* W(CH3)6···N2H4 precursor complex on the gas-phase protolysis pathway to W(NH2NH)(CH3)5 + CH4, singlet: ωB97X-D3(BJ) length of the W–C bond that is cleaved in the reaction 2.23 Å, W-C Mayer bond order (bond broken by the reaction) 1.04, length of the H–N bond that is cleaved in the reaction 1.01 Å, H-N Mayer bond order (bond broken by the reaction) 0.93, W-N bond distance (bond that forms during the reaction) 2.31 Å, Mayer bond order (MBO) of the W–N bond created during the reaction 0.58